{"formula": "rhombohedral ordered In0.75Ga0.25P0.25As0.75", "sg": "R3m, rhombohedral", "case": "-3% uniaxial strain parallel to [11-20]", "xc": "LAK", "calculated minimum vertical band gap [eV]": 0.271}